Simulation summary

r2SCAN with HSE06 band edges run on cubic Y2O3 (Ia-3), substitutional C impurity at the O site (CO), using elemental reference phases for the atomic chemical potentials (remark: not checked against measurements) finished: formation energy (EF = Eg/2) = 8.92 eV, ground-state defect charge for EF − EV = Eg/2 = 2 e
rev-vdW-DF2 with HSE06 band edges run on 2H-WSe2 (P63/mmc), substitutional Re impurity at the W site (ReW), using elemental reference phases for the atomic chemical potentials (remark: not checked against measurements) finished: formation energy (EF = Eg/2) = 1.15 eV, ground-state defect charge for EF − EV = Eg/2 = 1 e
rev-vdW-DF2 with HSE06 band edges run on GaInZnO4 (R3m), substitutional Sn impurity at the Ga site (SnGa), using elemental reference phases for the atomic chemical potentials (remark: not checked against measurements) finished: formation energy (EF = Eg/2) = 0.56 eV, ground-state defect charge for EF − EV = Eg/2 = 1 e
HSE run on CuAu-I AlGaAs2, substitutional P impurity at the As site (PAs), ordered structure, atoms exchanged with the bulk elements (remark: not checked against measurements) finished: formation energy (EF = Eg/2) = -0.15 eV, ground-state defect charge for EF − EV = Eg/2 = 0.00 e, E_form at the VBM (q = 0) = -0.15 eV